{"compound": "F-saturated Si(111) (one F bonded to each top Si atom) after 5.2 F per nm² has been adsorbed", "system": "reaction 1/2 F2(g) → F(surface), in-plane supercell area: 1.15 nm2", "method": "rev-vdW-DF2//r2SCAN+rVV10", "remark": "r2SCAN+rVV10 missed its lab check on metals; a rebuilt layer, which a real surface needn't reach", "cumulative average reaction energy up to this coverage, starting from zero [eV]": -3.71, "interval-averaged reaction energy (coverage from 3.5/nm² to the current coverage) [eV]": -3.88}
{"compound": "gas-phase dissociation MnEt(CO)4 → MnEt(CO)3 + CO", "method": "r2SCAN-D4//ωB97X-D3(BJ)", "remark": "not checked against measurements", "bond dissociation energy D_0 [eV]": 1.67}
{"compound": "hydroxylated (-111) face of monoclinic-phase ZrO2 bearing 4.5 bridging OH groups per square nanometer", "system": "C atom (bonded to 3 H and N; one of 6 alike) of intact adsorbed HfCp(NMe2)3, coverage = 0.75/nm2", "method": "r2SCAN on r2SCAN+rVV10 geometries", "remark": "partly dissociated, with a bond stretched by over 18%; at best metastable, as a reacted form is lower; a bond of the surface opens", "ground-state q_Bader(C) [e]": 0.28, "C Bader charge (core-hole state, incl. hole charge) [e]": -0.82, "number of electrons gained by the adsorbate on core-hole formation from Bader analysis, which overestimates the charge transfer": 0.14, "spread of the C 1s initial-state shifts across like atoms (highest minus lowest) [eV]": 0.49}
{"compound": "an extra Ta atom in hydrogenated amorphous silicon nitride (SiN:H) with 20% H", "system": "charge 0, mean over cells' lowest sites", "method": "r2SCAN+rVV10 on r2SCAN geometries", "remark": "not checked against measurements; the glass is a bond-switching model; the glass settled further in some cells", "solution energy relative to bulk Ta [eV]": 1.62, "solution energy relative to a free tantalum atom [eV]": -6.68}
{"compound": "adsorbate-free 4H-SiC(11-20) surface", "system": "Cl atom (in Cl3Si; bonded to Si; one of 2 alike) of reacted SiCl4 (split into Cl3Si (on C and Si) and Cl (on Si)), coverage = 0.93/nm2", "method": "r2SCAN on r2SCAN+rVV10 geometries", "remark": "other products may be lower", "ground-state q_Bader(Cl) [e]": -0.72, "Cl Bader charge (core-hole state, incl. hole charge) [e]": 0.02, "number of electrons gained by the adsorbate on core-hole formation from Bader analysis, which overestimates the charge transfer": 0.26, "spread of the Cl 2p3/2 initial-state shifts across like atoms (highest minus lowest) [eV]": 0.34}
{"compound": "silicon(IV) oxide (SiO2)", "space_group": "P4_12_12", "system": "(101) cleavage, α-cristobalite structure, cut between atomic planes 0.43 Å apart, with O outermost on both sides", "method": "HSE06 on r2SCAN geometries", "remark": "not checked against measurements; may depend on the slab's thickness; the slab may have begun to change phase, so it may depend on the thickness; the clean faces are a reconstruction, which may need heat to form", "ideal work of separation to form two surfaces relaxed with (1×1) periodicity [J/m^2]": 1.697}
{"compound": "amorphous In-Ga-Zn-O (In:Ga:Zn = 1:3:2)", "system": "Ga atom (bonded to 4 O; 3.72 Å from the defect) at an O vacancy (charge +2; the missing O was bonded to 1 In, 1 Ga and 2 Zn; nearest metals Ga at 1.9 Å, Zn at 2.3 Å, Zn at 2.3 Å, In at 2.8 Å and Zn at 3.4 Å)", "method": "HSE06 on r2SCAN geometries", "remark": "such values missed their lab check; a learned potential made the glass", "⁷¹Ga quadrupole coupling constant (C_Q) [MHz]": 7.0}
{"compound": "SiH2(NHtBu)2 adsorbed on a free monolayer of MoS2, with one top S in 16 missing", "system": "not dissociated, surface concentration 0.72E14 cm-2", "method": "r2SCAN+rVV10", "net atoms-in-molecules (Bader) charge on the adsorbate [e]": 0.01, "vacuum level shift upon adsorption [eV]": -0.13}
{"compound": "pentamolybdenum trisilicide (Mo5Si3)", "space_group": "I4/mcm", "system": "structure type W5Si3, shear plane (010), shear direction [001], other σ_ij = 0", "method": "RPBE", "remark": "the same calculation in r2SCAN missed its lab check", "theoretical shear strength at the first true-stress peak [GPa]": 15.5}
{"compound": "complex formed between AlCl3 and GeH3 prior to the gas-phase abstraction yielding AlCl2 and GeH3Cl", "system": "doublet state", "method": "PW6B95-D3(BJ)//ωB97X-D3(BJ)", "remark": "not checked against measurements", "enthalpy at 298 K with respect to the infinitely separated reactants [kJ/mol]": -47.4}
{"compound": "Cu(100) (clean surface)", "system": "ordered monolayer of the sulfonic acid C10H5F17O3S (R-SO3H → RSO3* + ½ H2, R = 1H,1H,2H,2H-perfluorodecyl)", "method": "optB88-vdW on rev-vdW-DF2 geometries", "remark": "not checked against measurements; a small difference, which magnifies errors", "differential reaction energy per molecule from 2.25 to 2.63 molecules/nm² (negative = favorable) [eV]": -4.5, "differential reaction energy per molecule from 2.63 to 3.16 molecules/nm² (negative = favorable) [eV]": -2.5}
{"compound": "AlSb", "space_group": "F-43m", "system": "recoiling Al atom, bonded to 4 Sb, 144-atom cell at 0 K, kicked along [0.34 0.92 -1], 49° from pointing at a bonded neighbour, on a line that passes 1.1 Å from the Al atom 4.2 Å ahead", "method": "r2SCAN molecular dynamics", "remark": "not checked against measurements; from the kinematics of one head-on collision with a free atom", "minimum incident Xe ion energy to transfer the threshold displacement energy (any surviving defect) [eV]": 12.8, "threshold electron energy for any lasting knock-on damage [keV]": 82.4}
{"compound": "amorphous In-Ga-Zn-O (In:Ga:Zn = 1:4:1)", "system": "O atom (neighbours Ga at 1.84 Å (which has 4 O), Ga at 1.89 Å (5 O), Ga at 2.22 Å (5 O); 3.43 Å from the defect) at an O vacancy (charge 0; the missing O was bonded to 3 Ga; nearest metals Ga at 1.5 Å, Ga at 1.6 Å, Ga at 2.6 Å, Ga at 3.5 Å and Zn at 3.5 Å)", "method": "LAK on r2SCAN geometries", "remark": "such values missed their lab check; a learned potential made the glass", "oxygen-17 quadrupolar coupling C_Q [MHz]": 4.85, "electric field gradient asymmetry parameter": 0.62}
{"compound": "clean β-Ga2O3(010)", "system": "ordered monolayer of the amine C18H39N (R-NH2 → RNH2*, R = octadecyl), 2-molecule cell, 2.91 molecules/nm²", "method": "rev-vdW-DF2", "remark": "this kind of calculation missed its lab check; such tilts were far too large; includes a rearrangement of the surface", "average tilt of the tails away from the perpendicular to the surface [degrees]": 58.5}
{"compound": "aluminium nitride (AlN)", "system": "Ge incorporated on the Al sublattice adjacent to an Al vacancy, charge 0, spin 1, about C1 symmetry, nucleus: Al with 4 N at 1.87 to 1.91 Å, 4.6 Å from the atom with the most spin", "method": "PBEsol on HSE06 geometries", "remark": "the isotropic part lacks core polarization", "²⁷Al isotropic hyperfine coupling constant [MHz]": -10.8, "²⁷Al anisotropic hyperfine constant b (A∥ = a + 2b) [MHz]": 0.45}
{"compound": "iridium (Ir)", "space_group": "Fm-3m", "system": "foreign Al atom on the (111) crystal face, Al adsorbed at a terrace fcc site, one atom every 8.1 Å along the step direction, unreconstructed stepped (332) surface with 12.5 Å wide terraces separated by close-packed, {111}-microfaceted B steps", "method": "DFT (PBEsol)", "z − z(unrelaxed terrace) [Å]": 1.85, "nearest Al–Ir separation [Å]": 2.46}